Crystal	Symmetry	Case	Method	Remark	Average electron effective mass [mₑ]	experiment
germanium selenide (GeSe)	-	2D sheet, +6% equibiaxial in-plane strain	DFT-PBE	-	0.33	-
TiSiC2	R3m	-	r2SCAN+rVV10	-	0.73	-
FeGa3	P42/mnm	-1% biaxial strain in the (001) plane	DFT-PBE	doubtful	1.01	-
α-silicon nitride	-	+0.8% equibiaxial strain in (0001)	vdW-DF-cx	-	0.68	Si3N4 (amorphous): electron mass 0.5 m_e (film, approximate value)
Pb2GeSTe2	P3m1	-	GLLB-SC	-	0.16	-
strontium hafnium lead oxide (Sr2HfPbO6)	Fm-3m	constrained to the Sr2TiPbO6 lattice	DFT-PBE	-	0.35	-
Ge2Bi2Te5	R3m	+2.25% biaxial strain in the (0001) plane	rSCAN	-	0.34	-
Al4TeSe2S	P3m1	-	PBE+D3(BJ)	-	0.47	-
HfSnS4	Pmn21	at 20 GPa	DFT-PBE	-	0.45	-
Al4Se3S	P3m1	-	PBEsol+D3	-	0.67	-
hexagonal boron nitride	-	applied [1-100]–[11-20] shear of +1.8%	GFN1-xTB (tight binding)	-	0.71	-
MgSbF5	P2_1/c	+0.8% equibiaxial strain in (010)	DFT-PBE	-	0.92	-